First-principles data

Cd1 Cs2 Se2 (Ibam); r2SCAN+D3(BJ)-ATM; ΔH$_{f}$: -1.23 eV per atom
Ag1 In1 Se1 Te2 Zn1 (P1); PBEsol; arithmetic mean of the Voigt and Reuss shear moduli: 17.03 GPa; E$_{VRH}$: 45.76 GPa; highest phonon frequency at q = 0 for the cell used in the calculation: 217.6 cm-1; energy relative to the composition-weighted average of AgZnInTe$_{3}$ and AgZnInSe$_{3}$ in their Cm forms: 5.796 meV/atom; Poisson's ratio ν$_{H}$ in the Hill approximation: 0.344; aggregate compressional wave velocity V$_{P}$: 3.485 km/s
Ag2 Al3 Cu1 (P$\bar{3}$m1); PBEsol; lowest optical-branch frequency at the BZ center (negative for an imaginary mode): 43.54 cm-1
B2 RhAl; PBEsol; cell volume per atom: 13.1 Å3/atom